tetragonal Na<sub>2</sub>ScGaS<sub>4</sub> (I-4) by r2SCAN (remark: doubtful) -> hole mass (harmonic mean over directions) 3.020 m_e
monoclinic Ag<sub>2</sub>GaBSe<sub>2</sub>S<sub>2</sub> (C2) by HSE06 -> energy of formation -0.42 eV per atom
BaAuSn (P-6m2) by MS2 (remark: doubtful: it includes the strain energy of another functional's geometry) -> energy of formation -0.72 eV per atom
Be2ZnSe2Te (I-4m2) by HSEsol -> theoretical smallest direct gap 3.029 eV
tetragonal Pd<sub>2</sub>PtSn (P4/mmm) by HISS -> theoretical band gap 0.00 eV
monoclinic Ge<sub>5</sub>Pb<sub>3</sub>C<sub>6</sub> (Cm) by HSE06 -> volume 17.2 Å³ per atom
trigonal Sr<sub>3</sub>TiAl<sub>2</sub>O<sub>9</sub> (P-3m1), +1% biaxial strain in the (0001) plane by HSE06 -> theoretical band gap 0.00 eV
Ti2Co (I4/mmm), at 4 GPa by HSE06 -> net moment 0.17 μB per atom
B8 aluminum phosphide, at 4 GPa by HSE12s -> volume 15.3 Å³ per atom
tetragonal ordered Cd<sub>0.5</sub>Mg<sub>0.5</sub>S (P4/mmm) by rMGGAC -> theoretical smallest direct gap 2.707 eV
MnRu4Ga3 (R-3m) by SCAN+rVV10 (remark: not the ground state) -> net moment 0.27 μB per atom
tetragonal MgLaRhGe<sub>2</sub> (I-4m2) by HSE03 -> volume 19.7 Å³ per atom
triclinic Ca<sub>3</sub>MgAs<sub>2</sub>N<sub>6</sub> (P1) by r2SCAN -> static permittivity 10.6
B2 TiCo, +2% biaxial strain in the (110) plane by r2SCAN -> net moment 0.44 μB per atom
orthorhombic Sc<sub>3</sub>Ti<sub>3</sub>In<sub>2</sub> (Amm2) by LDA -> net moment 0.00 μB per atom
hexagonal Cd<sub>2</sub>MnTe<sub>3</sub> (P6<sub>3</sub>mc) by r2SCAN (remark: not the ground state) -> hole mass (harmonic mean over directions) 0.273 m_e, largest spin moment on one atom 4.591 μB
orthorhombic Hf<sub>2</sub>Zn<sub>3</sub>Ga (Pmm2) by PBEsol -> lowest optical phonon at the zone centre (negative if imaginary) 92.62 cm⁻¹
HfCo2ZnGe2 (P-3m1) by TPSS -> theoretical band gap 0.00 eV
orthorhombic Sn<sub>3</sub>PbS<sub>3</sub>Se (Pmmm) by HISS+SOC (remark: doubtful: the cell and its end members may not have kept one structure) -> energy of mixing from Pb4S3Se and Sn4S3Se in the Pmmm structure -0.428 meV/atom
orthorhombic ordered Ba<sub>0.25</sub>Sr<sub>0.75</sub>HP (Imm2) by r2SCAN -> mean electron mass 0.56 electron masses
MgCd3Se4 (P-43m) by LAK -> volume 29.4 Å³ per atom
rhombohedral Sc<sub>2</sub>Co<sub>3</sub>Ga (R-3m) by optPBE-vdW (remark: without LO-TO splitting) -> top optical phonon 335 cm⁻¹
tetragonal Ca<sub>2</sub>LaY (P4mm) by PET-OMat-S (machine-learned potential) -> volume 38.3 Å³ per atom
BaFeRhP2 (I-4m2) by HSE06 -> density of states within about 0.2 eV of the Fermi level 0.251 states/eV per atom
orthorhombic Sc<sub>4</sub>Se<sub>3</sub>SCl<sub>4</sub> (Fmm2), -1% biaxial strain in the (001) plane by r²SCAN+D3(BJ) -> lowest optical phonon at the zone centre (negative if imaginary) 84.09 cm⁻¹
tetragonal Ba<sub>2</sub>GaO<sub>4</sub> (I4/mmm) by HSE06 -> volume 15.2 Å³ per atom
tetragonal B<sub>5</sub>N<sub>4</sub>Sb (I-4) by PET-MAD-S 1.6+D3(BJ) (machine-learned potential) -> shear modulus (Hill average) 165.7 GPa, Young's modulus (Hill average) 390.0 GPa, elastic constant C11 443.9 GPa, elastic constant C12 -9.85 GPa, elastic constant C13 121.2 GPa, elastic constant C33 491.2 GPa
monoclinic CuBiO<sub>2</sub> (C2/m) by PBEsol (remark: without LO-TO splitting) -> top optical phonon 654 cm⁻¹
MgB2GeN4 (I-42m), -2.4% uniaxial strain along [100] by HISS -> theoretical smallest direct gap 5.266 eV
monoclinic Sr<sub>2</sub>Cu<sub>2</sub>ZrSe<sub>5</sub> (C2/m) by rVV10 (remark: doubtful: it includes the strain energy of another functional's geometry) -> energy of formation -1.25 eV per atom
tetragonal Be<sub>2</sub>Hg<sub>2</sub>ZnS<sub>5</sub> (I-4m2), -3.6% uniaxial strain along [110], other dimensions held by PBEsol (remark: doubtful) -> mean electronic relative permittivity 7.436, long-wavelength refractive index (mean over directions) 2.727
trigonal Hf<sub>2</sub>ZrSe<sub>4</sub>Te<sub>2</sub> (P3m1), at 2 GPa by HSE06 -> density of states within about 0.2 eV of the Fermi level 0.108 states/eV per atom